Within vdW-DF-C09, the (110) surface of AgCuAu2Sn2 in Cmme (8.0 Å film) (remark: doubtful: it includes the strain energy of another functional's geometry) is found to have a surface energy of 1.05 J/m².
FeNi<sub>4</sub>Pt<sub>4</sub> in No. 139 was studied in r²SCAN, where its density of states within about 0.4 eV of the Fermi level equals 0.713 states/eV per atom, its spin polarisation near the Fermi level equals -46.69 % and its largest spin moment on one atom equals 3.287 μB.
A free-standing 2D crystal of HfTiSe<sub>2</sub>Te<sub>2</sub> in No. 8 (1 layer) was studied in GGA-PBEsol (remark: doubtful), where its work function equals 5.12 eV.
A (10-10)-oriented surface of NaIrS<sub>2</sub> in No. 164 (12.6 Å film) was studied in HSE, where its computed smallest direct gap equals 1.307 eV.
Within SevenNet-0 (machine-learned potential), Y<sub>5</sub>Rh<sub>2</sub>O<sub>12</sub> in No. 12 is found to have a shear modulus (Hill average) of 50.60 GPa, a Young's modulus (Hill average) of 136.1 GPa, a highest zone-centre vibration of the computed cell of 564.2 cm⁻¹, a Poisson's ratio (Hill average) of 0.345, a longitudinal speed of sound in a polycrystal of 6.252 km/s and a transverse speed of sound in a polycrystal of 3.040 km/s.
Within GGA-PBEsol, a neutral Ge vacancy in YMnGe in Pnma (24-atom cell) is found to have a density of states within about 0.4 eV of the Fermi level of 0.910 states/eV per atom, a spin polarisation near the Fermi level of -2.33 %, a net spin moment of the cell of 0.389 μB and a largest spin moment on one atom of 3.268 μB.
The Ge<sub>Sb</sub> defect in In<sub>3</sub>P<sub>2</sub>Sb in No. 4 (1 in 4) was studied in GGA-PBEsol (remark: doubtful), where its substitution energy equals 0.50 eV.
Within DD-RSH-CAM, the Si<sub>O</sub> defect in zircon-type gadolinium vanadate (12.5% Si) (remark: doubtful) is found to have a computed widest gap near the Fermi level of 2.007 eV.
A (001)-oriented surface of CoNi<sub>2</sub>Se<sub>4</sub> in No. 12 (5.3 Å film) was studied in r2SCAN+SOC (remark: doubtful: it includes the strain energy of another functional's geometry), where its surface energy equals 0.72 J/m².
Ba<sub>2</sub>ZnNAs in No. 11 was studied in GGA-PBEsol, where its formation energy equals -0.81 eV per atom.
A (10-10)-oriented surface of KN<sub>3</sub> (potassium azide) in No. 166 (10.7 Å film) was studied in HSE, where its computed band gap equals 2.85 eV.
Within mBJ, AuBS<sub>2</sub> in No. 4 is found to have a computed band gap of 1.26 eV.
Within MS-PBEl, a (001)-oriented surface of Mg<sub>8</sub>Bi in No. 139 (8.9 Å film) (remark: doubtful: it includes the strain energy of another functional's geometry) is found to have a surface energy of 0.67 J/m².
The V<sub>Al</sub> (q = 0) defect (next to 6 Al, 3 Nb and 3 Zr) in Zr<sub>3</sub>NbAl<sub>2</sub>C<sub>2</sub> in No. 156 (32-atom cell) was studied in r²SCAN, where its density of states within about 0.4 eV of the Fermi level equals 0.454 states/eV per atom.
Within r²SCAN, a (100)-oriented surface of Ca<sub>6</sub>IrAg<sub>5</sub> in No. 65 (7.6 Å film) is found to have a mean distance to the nearest neighbour of 2.976 Å, a distance between the film's outermost nuclei of 5.438 Å and a shortest distance between two atoms of 2.821 Å.
Within r2SCAN+SOC, a neutral Sb interstitial in In3GaSb4 in C2 (24-atom cell) (remark: doubtful: a label or description may not fit the structure that was computed) is found to have a density of states within about 0.4 eV of the Fermi level of 0.399 states/eV per atom.
Within vdW-DF3-opt1, a (101)-oriented surface of Ti<sub>5</sub>Te<sub>4</sub> in No. 87 (6.9 Å film) is found to have a work function of 3.93 eV.
Y<sub>3</sub>Ru<sub>2</sub>Zn in No. 123 was studied in WC, where its density of states within about 0.2 eV of the Fermi level equals 0.648 states/eV per atom.
Au<sub>3</sub>InBiSb in No. 38 was studied in GAM, where its density of states within about 0.4 eV of the Fermi level equals 0.370 states/eV per atom.
The S<sub>N</sub> defect (site 2 of 2) in TaNbN in No. 8 (16.7% S) was studied in r²SCAN, where its density of states within about 0.4 eV of the Fermi level equals 0.464 states/eV per atom.
A (110) slab of MnCoPtGa (about 8 Å thick) was studied in DFT-LDA, where its density of states within about 0.2 eV of the Fermi level equals 0.684 states/eV per atom, its spin polarisation near the Fermi level equals -2.07 % and its largest spin moment on one atom equals 3.814 μB.
Within HISS, a (110)-oriented surface of L21 TiPd<sub>2</sub>Al (10.9 Å film) is found to have a density of states within about 0.2 eV of the Fermi level of 0.471 states/eV per atom.
CsRbMgMnF<sub>6</sub> in No. 47 was studied in r²SCAN, where its formation energy equals -3.27 eV per atom.
A (11-20)-oriented surface of RuPt in No. 166 (4.1 Å film) was studied in DFT-LDA, where its computed band gap equals 0.00 eV.
Within HSE, In substituting for Au in Y2Rh3Au in R-3m (1 in 4) is found to have a substitution energy of -0.30 eV.
The (001) surface of Sr2AlO4 in I4/mmm (12.4 Å film) was studied in GGA-PBEsol, where its work function equals 4.24 eV.
The V<sub>Ir</sub> (q = 0) defect (site 1 of 3) in Ca<sub>2</sub>Ir<sub>5</sub>B<sub>4</sub> in No. 69 (44-atom cell, from the pure elements) was studied in OFR2 (remark: doubtful: it includes the strain energy of another functional's geometry), where its formation energy equals 3.05 eV.
Ge substituting for Ga in CaPtPdGa2 in I-4m2 (1 in 10) was studied in WC (remark: doubtful: it includes the strain energy of another functional's geometry), where its substitution energy equals 0.00 eV.
Cd<sub>3</sub>O<sub>2</sub>S in No. 9 was studied in AM05 (remark: doubtful: the gap is so narrow that the bands may be crossed or inverted), where its computed band gap equals 0.07 eV.
The (11-20) surface of KPtF6 in R-3 (7.4 Å film) was studied in DFT-LDA (remark: doubtful: it includes the strain energy of another functional's geometry), where its surface energy equals 0.29 J/m².
A (110)-oriented surface of TiRu<sub>3</sub>Al<sub>2</sub> in No. 123 (8.5 Å film) was studied in HISS, where its density of states within about 0.2 eV of the Fermi level equals 0.314 states/eV per atom.
PtNi<sub>3</sub> in No. 166 was studied in GGA-PBEsol, where its bulk modulus equals 238 GPa.